{"compound": "fragmentation of a free FeO molecule into atomic iron and the O⁻ anion upon electron capture", "method": "r2SCAN-D4//ωB97X-D3(BJ)", "remark": "not checked against measurements", "thermodynamic energy threshold E_thr at 0 K [eV]": 3.45}
{"compound": "gas-phase reaction e + Co(SiH3)(CO) → SiH3⁺ + Co(CO) + 2e", "method": "PBE0-D3(BJ)//ωB97X-D3(BJ)", "remark": "not checked against measurements", "thermodynamic energy threshold E_thr at 0 K [eV]": 10.96}
{"compound": "gas-phase dissociative ionization e⁻ + In(OEt)3 → In(OEt)2 + OEt⁺ (rearranged) + 2 e⁻", "method": "PBE0-D3(BJ)//ωB97X-D3(BJ)", "remark": "not checked against measurements", "thermodynamic energy threshold E_thr at 0 K [eV]": 9.08}
{"compound": "gas-phase dissociative ionization e⁻ + Mg(OEt)2 → Mg(OEt)⁺ + OEt + 2 e⁻", "method": "PBE0-D3(BJ)//ωB97X-D3(BJ)", "remark": "not checked against measurements; a structure keeps a stray imaginary mode", "thermodynamic energy threshold E_thr at 0 K [eV]": 11.07}
{"compound": "electron-induced ionization and fragmentation of an isolated Al(OSiH3) molecule into atomic aluminum and a rearranged SiH3O⁺ ion (2 outgoing electrons)", "method": "r2SCAN-D4//ωB97X-D3(BJ)", "remark": "not checked against measurements", "thermodynamic energy threshold E_thr at 0 K [eV]": 12.08}
{"compound": "polar dissociation of an isolated Co(CO)(NO)(OH2) molecule to Co(CO)(NO)⁻ and H2O⁺ by electron impact", "method": "B2GP-PLYP-D3(BJ)//ωB97X-D3(BJ)", "remark": "not checked against measurements", "thermodynamic energy threshold E_thr at 0 K [eV]": 11.61}
{"compound": "SiI + I⁻ channel of DEA to gaseous SiI2", "method": "ωB97M-V//ωB97X-D3(BJ)", "remark": "not checked against measurements", "thermodynamic energy threshold E_thr at 0 K [eV]": -0.11}
{"compound": "reaction Si(O)H2(g) + e⁻ → SiH2⁺(g) + O(g) + 2e⁻", "method": "PBE0-D3(BJ)//ωB97X-D3(BJ)", "remark": "not checked against measurements", "thermodynamic energy threshold E_thr at 0 K [eV]": 15.08}
{"compound": "the gas-phase dissociative electron attachment e⁻ + SiCl3(NiPr2) → SiCl2(NiPr2) + Cl⁻", "method": "B2GP-PLYP-D3(BJ)//ωB97X-D3(BJ)", "remark": "not checked against measurements", "thermodynamic energy threshold E_thr at 0 K [eV]": 1.19}
{"compound": "gas-phase DEA reaction GeH2(GeH3) + e⁻ → GeH(GeH3)⁻ + H", "method": "ωB97M-V//ωB97X-D3(BJ)", "remark": "not checked against measurements", "thermodynamic energy threshold E_thr at 0 K [eV]": 0.88}
{"compound": "the gas-phase dissociative electron attachment e⁻ + CrOF → CrF⁻ + O", "method": "PBE0-D3(BJ)//ωB97X-D3(BJ)", "remark": "not checked against measurements", "thermodynamic energy threshold E_thr at 0 K [eV]": 4.07}
{"compound": "gas-phase dissociative ionization e⁻ + CF3COMe → CH3C(O)CF2⁺ + F + 2 e⁻", "system": "parent molecule: 1,1,1-trifluoroacetone", "method": "PBE0-D3(BJ)//ωB97X-D3(BJ)", "thermodynamic energy threshold E_thr at 0 K [eV]": 13.57}
{"compound": "the gas-phase ion-pair formation e⁻ + InCl3(AsH3) → InCl2(AsH3)⁺ + Cl⁻ + e⁻", "method": "r2SCAN-D4//ωB97X-D3(BJ)", "remark": "not checked against measurements", "thermodynamic energy threshold E_thr at 0 K [eV]": 7.37}
{"compound": "gas-phase dissociative ionization e⁻ + Me2S2 → CH3SS⁺ + CH3 + 2 e⁻", "system": "parent molecule: dimethyl disulfide", "method": "B2GP-PLYP-D3(BJ)//ωB97X-D3(BJ)", "remark": "not checked against measurements", "thermodynamic energy threshold E_thr at 0 K [eV]": 11.00}
{"compound": "appearance of Br⁺ from gaseous VBr2 under electron impact (co-products: VBr + 2 e⁻)", "method": "PBE0-D3(BJ)//ωB97X-D3(BJ)", "remark": "not checked against measurements", "thermodynamic energy threshold E_thr at 0 K [eV]": 15.80}
{"compound": "ion-pair dissociation of gaseous SeF into Se⁺ and F⁻ by electron impact", "method": "PBE0-D3(BJ)//ωB97X-D3(BJ)", "remark": "not checked against measurements", "thermodynamic energy threshold E_thr at 0 K [eV]": 9.89}
{"compound": "ion-pair dissociation of gaseous RhCl into Rh⁺ and Cl⁻ by electron impact", "method": "PBE0-D3(BJ)//ωB97X-D3(BJ)", "remark": "not checked against measurements; an atom's spin-orbit lowering may be too small", "thermodynamic energy threshold E_thr at 0 K [eV]": 7.52}
{"compound": "the gas-phase dissociative ionization e⁻ + Al(iPr)2 → Al(iPr) + iPr⁺ + 2 e⁻", "method": "PBE0-D3(BJ)//ωB97X-D3(BJ)", "remark": "not checked against measurements", "thermodynamic energy threshold E_thr at 0 K [eV]": 8.87}
{"compound": "gas-phase dissociative ionization e⁻ + BMe2(OSiMe3) → BMe2⁺ + OSiMe3 + 2 e⁻", "method": "r2SCAN-D4//ωB97X-D3(BJ)", "remark": "not checked against measurements", "thermodynamic energy threshold E_thr at 0 K [eV]": 12.18}
{"compound": "appearance of H⁺ from gaseous CHF2CF2 under electron impact (co-products: C2F4 + 2 e⁻)", "system": "parent molecule: 1,1,2,2-tetrafluoroethyl radical", "method": "PBE0-D3(BJ)//ωB97X-D3(BJ)", "remark": "not checked against measurements", "thermodynamic energy threshold E_thr at 0 K [eV]": 15.75}
{"compound": "the gas-phase dissociative ionization e⁻ + AlF3 → AlF2⁺ + F + 2 e⁻", "method": "B2GP-PLYP-D3(BJ)//ωB97X-D3(BJ)", "remark": "not checked against measurements", "thermodynamic energy threshold E_thr at 0 K [eV]": 15.25}
{"compound": "gas-phase dissociative electron attachment e⁻ + SiMe2(OMe) → SiMe(OMe) + CH3⁻", "method": "PBE0-D3(BJ)//ωB97X-D3(BJ)", "remark": "not checked against measurements", "thermodynamic energy threshold E_thr at 0 K [eV]": 2.40}
{"compound": "gas-phase ion-pair formation e⁻ + FeCpH(CO) → FeCp(CO)⁺ + H⁻ + e⁻", "method": "r2SCAN-D4//ωB97X-D3(BJ)", "remark": "not checked against measurements; a ground state's spin is unsure", "thermodynamic energy threshold E_thr at 0 K [eV]": 9.12}
{"compound": "gas-phase dissociative ionization e⁻ + PhEt → CH2Ph⁺ + CH3 + 2 e⁻", "system": "parent molecule: ethylbenzene", "method": "CCSD(T)//ωB97X-D3(BJ)", "thermodynamic energy threshold E_thr at 0 K [eV]": 10.52}